Computed values

With r2SCAN+rVV10, we obtain for CaLa2Te4 (I-42d) a B0 of 49 GPa.
With r2SCAN+rVV10, we obtain for OsPS (P21/c) a B0 of 212 GPa.